DFT results

Q: What does r2SCAN and r2SCAN+rVV10 give for Cd4TeSe3 (Pmm2)?
A: The largest component of the Pockels tensor is 4.95 pm/V, the largest EO figure of merit n³r is 88.5 pm/V and the largest electro-optic n³r normalised to the permittivity along the field is 8.69 pm/V.

Q: What does HSE06 + SOC give for electrons in tetragonal BaO2 (I4/mmm)?
A: The Seebeck coefficient S at T = 600 K and doping concentration 1e+18 cm⁻³ is -527 μV K⁻¹, the Seebeck coefficient S at T = 600 K and doping concentration 1e+19 cm⁻³ is -331 μV K⁻¹ and the Seebeck coefficient S at T = 600 K and doping concentration 1e+20 cm⁻³ is -149 μV K⁻¹.

Q: What does r2SCAN+rVV10 give for ordered Ga0.5Al0.5Sb (I-42d) (at 600 K)?
A: The κ_L along a is 18 W m-1 K-1, the b-axis lattice thermal conductivity is 18 W m-1 K-1 and the κ_L,c is 17 W m-1 K-1.

Q: What does DFT-r2SCAN give for Cu3Al (Pmmn) (at 300 K)?
A: The median mean free path of heat-carrying phonons is 18 nm, the v_median of heat-carrying phonons is 2.6 km/s and the thermal-conductivity-weighted median phonon lifetime is 6.5 ps.

Task: estimate the DFT-r2SCAN result for gamma''-NbNi3 (I4/mmm) (at 300 K).
Answer: phonon frequency below which 50% of the heat is carried 143 cm^-1 and phonon frequency below which 90% of the heat is carried 206 cm^-1

Task: estimate the DFT-r2SCAN result for Mg2TaN3 (C2/c) (at 600 K).
Answer: κ_L along a 12 W m-1 K-1, b-axis lattice thermal conductivity 6.7 W m-1 K-1 and κ_L,c 13 W m-1 K-1

Q: What does r2SCAN and r2SCAN+rVV10 give for CsSmGeS4 (P212121)?
A: The static ε_r is 9.2.

Q: What does DFT-r2SCAN give for KZn(CO3)F (P-6c2)?
A: The high-frequency dielectric constant ε_∞ is 2.47, the ionic contribution to the dielectric constant is 4.05, the index of refraction is 1.57, the birefringence is 0.126, the normal-incidence reflectivity from ε_∞ is 0.049 and the α_el is 7.12 Å³ per formula unit.

Task: estimate the r2SCAN+U result for zinc chromium vanadium oxide (Zn2CrV3O8) (R-3) (at 300 K).
Answer: κ_L along a 24 W m-1 K-1, b-axis lattice thermal conductivity 24 W m-1 K-1 and κ_L,c 25 W m-1 K-1

Q: What does HSE06 + SOC give for In4SiS4 (Cc)?
A: The intrinsic thermopower along the most conductive direction at 600 K is 496 μV K⁻¹, the intrinsic thermopower along the most conductive direction at 900 K is 355 μV K⁻¹, the intrinsic thermopower along the second most conductive direction at 600 K is -281 μV K⁻¹, the intrinsic thermopower along the second most conductive direction at 900 K is -233 μV K⁻¹, the S (undoped, third-best conducting axis, 600 K) is -220 μV K⁻¹ and the S (undoped, third-best conducting axis, 900 K) is -173 μV K⁻¹.

Q: What does r2SCAN+rVV10 and r2SCAN give for BaYAgSe2S (Cmcm)?
A: The band center of the strongest IR absorption is 138 cm^-1, the intensity of the strongest IR band is 416 km/mol, the total infrared absorption intensity is 1675 km/mol and the highest polar longitudinal optical phonon frequency is 279 cm^-1.

Task: estimate the HSE06 + SOC result for n-type conduction in bismuth copper selenide (BiCuSe2) (Pnma).
Answer: Seebeck coefficient S at T = 300 K and doping concentration 1e+18 cm⁻³ -519 μV K⁻¹, Seebeck coefficient S at T = 300 K and doping concentration 1e+19 cm⁻³ -330 μV K⁻¹, Seebeck coefficient S at T = 300 K and doping concentration 1e+20 cm⁻³ -187 μV K⁻¹ and Seebeck coefficient S at T = 300 K and doping concentration 1e+21 cm⁻³ -79 μV K⁻¹